According to HSE06 on r2SCAN+rVV10 geometries, Ti-substituted Hf0.75Zr0.25O2 with the tetragonal P42/nmc structure and an Ti cation fraction of 6.25% (relaxed lattice parameters and positions (zero stress), one Hf23Zr7Ti2O64 SQS, no configurational averaging) (remark: not checked against measurements) has a highest occupied level relative to that of the polar Pca2_1 phase, aligned at the anions of -0.14 eV and a CBO with respect to the polar Pca21 phase, aligned at the anions of 0.40 eV. At the HSE06 on r2SCAN+rVV10 geometries level, non-polar orthorhombic (Pbcn) HfO2 with Sr on 6.25% of the cation sites and compensating vacancies on 3.12% of the O sites, with the dopants filling adjacent cation planes in turn, normal to the polar phase's c axis (unstrained Hf30Sr2O62 supercell) (remark: not checked against measurements) shows a highest occupied level relative to that of the polar Pca2_1 phase, aligned at the anions of -0.25 eV and a CBO with respect to the polar Pca21 phase, aligned at the anions of -0.48 eV. According to HSE06 on r2SCAN+rVV10 geometries, (Sc, Mo) co-doped monoclinic Hf0.5Zr0.5O2 (P21/c) with 12.5% Sc and 6.25% Mo on the cation sites (relaxed lattice parameters and positions (zero stress), one Hf13Zr13Sc4Mo2O64 SQS, no configurational averaging) (remark: not checked against measurements) has a highest occupied level relative to that of the polar Pca2_1 phase, aligned at the anions of 0.02 eV and a CBO with respect to the polar Pca21 phase, aligned at the anions of -0.04 eV. According to HSE06 on r2SCAN+rVV10 geometries, antipolar orthorhombic (Pbca) ZrO2 co-doped with 12.5 cat.% Sc and 6.25 cat.% Mo (relaxed lattice parameters and positions (zero stress), one Zr26Sc4Mo2O64 SQS, no configurational averaging) (remark: not checked against measurements) has a highest occupied level relative to that of the polar Pca2_1 phase, aligned at the anions of -0.11 eV and a CBO with respect to the polar Pca21 phase, aligned at the anions of -0.11 eV. According to HSE06 on r2SCAN+rVV10 geometries, Tb:Hf0.5Zr0.5O2 in the antipolar Pbca phase, 12.5 cation% Tb, with compensating V_O on 3.12% of O sites (relaxed lattice parameters and positions (zero stress), one Hf14Zr14Tb4O62 SQS, no configurational averaging) (remark: not checked against measurements; 4f levels left out) has a highest occupied level relative to that of the polar Pca2_1 phase, aligned at the anions of -0.06 eV and a CBO with respect to the polar Pca21 phase, aligned at the anions of -0.05 eV. At the HSE06 on r2SCAN+rVV10 geometries level, antipolar orthorhombic (Pbca) ZrO2 with Y on 3.12% of the cation sites and Cl on 1.56% of the anion sites (stress-free, one quasi-random Zr31YO63Cl cell) (remark: not checked against measurements) shows a highest occupied level relative to that of the polar Pca2_1 phase, aligned at the anions of -0.12 eV and a CBO with respect to the polar Pca21 phase, aligned at the anions of -0.08 eV. According to HSE06 on r2SCAN+rVV10 geometries, monoclinic Hf0.5Zr0.5O2, space group P21/c, doped with europium (6.25% of cation sites) and containing 1.56% compensating oxygen vacancies (relaxed lattice parameters and positions (zero stress), one Hf15Zr15Eu2O63 SQS, no configurational averaging) (remark: not checked against measurements; 4f levels left out) has a highest occupied level relative to that of the polar Pca2_1 phase, aligned at the anions of 0.01 eV and a CBO with respect to the polar Pca21 phase, aligned at the anions of 0.22 eV. According to HSE06 on r2SCAN+rVV10 geometries, tetragonal (P42/nmc) HfO2 with C on 1.56% of the anion sites and compensating vacancies on 1.56% of the O sites (stress-free, Hf32CO62 cell) (remark: not checked against measurements; the tetragonal cell is distorted, and is tetragonal only on average) has a highest occupied level relative to that of the polar Pca2_1 phase, aligned at the anions of -0.07 eV and a CBO with respect to the polar Pca21 phase, aligned at the anions of 0.53 eV.